Calculated properties

Calculations on Ac2HfN2S2 (I4/mmm) (+1.5% uniaxial deformation along [001]) with DD-r2SCANH yield a computed band gap of 2.10 eV.

Calculations on Na2ScPSe2S2 (P2/m) with HSE06 yield a computed band gap of 1.31 eV.

With DD-RSH-CAM, we obtain for Mg4HgPbSe4Te2 (Cm) a computed band gap of 1.97 eV.

With PBEsol+DMFT, we obtain for RuOCl2 (Immm) (at p = 4 GPa) a computed band gap of 0.00 eV.

Calculations on Fe3Pd2Ni (C2/m) (at p = 9 GPa) with vdW-DF-C09 yield a computed band gap of 0.00 eV.

With LDA, we obtain for Nb3HfO8 (Pmmm) a computed band gap of 0.00 eV.

Calculations on Cu2TiSe2Te (Imm2) with HSE06 yield a computed band gap of 1.21 eV.

With r2SCAN, we obtain for Cu2CaGeTe4 (I-42m) a computed band gap of 0.80 eV.

With HSE06, we obtain for Ag7Tl (Fm-3m) a computed band gap of 0.00 eV.

Calculations on Sc2S2Te (Immm) (-1.5% biaxial strain in the (001) plane) with HSE06 yield a computed band gap of 1.51 eV.

Calculations on Rb5AuO2Se (P4/mmm) with SCAN yield a computed band gap of 1.56 eV.

Calculations on Sc6AlN7 (I4/mmm) with HSE06 yield a computed band gap of 0.98 eV.